| compound | symmetry | case | method | remark | result |
|---|---|---|---|---|---|
| In3Ga2P3Sb2 | Cm | - | r2SCAN+D4 | - | directionally averaged hole effective mass (harmonic mean) 0.093 mₑ |
| SrMg5TeSe5 | P1 | - | DFT-PBEsol | - | directionally averaged hole effective mass (harmonic mean) 0.385 mₑ; enthalpy of mixing ΔH_mix from the C2/m end members SrMg5Te6 and SrMg5Se6 14.27 meV/atom |
| CdBeHg2Te4 | I-42m | - | r2SCAN+D4 | - | directionally averaged hole effective mass (harmonic mean) 0.145 mₑ |
| K2SCl6 | C2/m | - | DFT-PBEsol | doubtful | directionally averaged hole effective mass (harmonic mean) 1.849 mₑ |
| Fe2SiGe7As3P5 | P1 | - | DFT-PBEsol | - | directionally averaged hole effective mass (harmonic mean) 2.138 mₑ; optical transition energy (median) 3.016 eV; enthalpy of mixing ΔH_mix from the P1 end members Fe2Si8As3P5 and Fe2Ge8As3P5 4.842 meV/atom |
| Y3LaO6 | R-3 | - | DFT (r2SCAN) | - | directionally averaged hole effective mass (harmonic mean) 1.939 mₑ |
| LiAgHgSnS3Te | P1 | - | SG4 | doubtful | directionally averaged hole effective mass (harmonic mean) 0.237 mₑ |
| In4Sb4Se3S | Cm | - | HSE06+D3 | - | directionally averaged hole effective mass (harmonic mean) 0.871 mₑ; enthalpy of mixing ΔH_mix from the Pm end members InSbSe and InSbS -0.477 meV/atom |
| AgSbHF5 | I4mm | - | DFT-PBEsol | - | directionally averaged hole effective mass (harmonic mean) 1.319 mₑ |
| Sr2SiF8 | C2/m | - | DFT-PBEsol | doubtful | directionally averaged hole effective mass (harmonic mean) 2.558 mₑ |
| silver aluminum diselenide | Pna2_1 | - | DFT-PBEsol | - | directionally averaged hole effective mass (harmonic mean) 0.382 mₑ |
| Hf4S7Se | Cm | sheet, 2 layers | r2SCAN+D3(BJ) | - | directionally averaged hole effective mass (harmonic mean) 0.259 mₑ |
| Mg2CdS2Se | Cmc2_1 | - | DFT-PBEsol | - | directionally averaged hole effective mass (harmonic mean) 0.666 mₑ; Hill shear modulus 16.49 GPa; Young's modulus (Voigt–Reuss–Hill average) 45.00 GPa; Poisson's ratio (Hill) 0.364; longitudinal acoustic velocity (polycrystalline average) 4.723 km s⁻¹ |
| Mg4ZnCd3Te8 | C2 | - | DFT-PBEsol | - | directionally averaged hole effective mass (harmonic mean) 0.289 mₑ; enthalpy of mixing ΔH_mix from the I-42d end members MgZnTe2 and MgCdTe2 2.622 meV/atom |
| Zn3TeSe2 | I212121 | - | mBJ | doubtful | directionally averaged hole effective mass (harmonic mean) 0.508 mₑ |
| AlIn3O6 | Imm2 | - | DFT-PBEsol | - | directionally averaged hole effective mass (harmonic mean) 3.052 mₑ; maximum zone-centre vibrational frequency of the computational cell 717.1 cm^-1 |
| Cs2H2SSe | P-1 | - | AM05 | doubtful | directionally averaged hole effective mass (harmonic mean) 1.123 mₑ |
| YTaN2O | Pnma | - | DFT-PBEsol | doubtful | directionally averaged hole effective mass (harmonic mean) 0.347 mₑ |
| CaZnAsCl | R-3m | - | r2SCAN+D4 | - | directionally averaged hole effective mass (harmonic mean) 0.335 mₑ |
| MgAg2SiS4 | I-42m | - | DFT-PBEsol | doubtful | directionally averaged hole effective mass (harmonic mean) 1.048 mₑ |
| Sc2O2ClBr | Pmm2 | - | N12 | doubtful | directionally averaged hole effective mass (harmonic mean) 1.852 mₑ |
| Ba2Sr2HfSnS8 | Pm | - | mTASK | doubtful | directionally averaged hole effective mass (harmonic mean) 0.947 mₑ |
| scandium oxybromide | Pmmn | - | r2SCAN+D3(BJ)-ATM | - | directionally averaged hole effective mass (harmonic mean) 1.599 mₑ |
| Ag2Se3STa2O14 | Pm | - | r2SCAN+D3(BJ) | doubtful | directionally averaged hole effective mass (harmonic mean) 4.669 mₑ |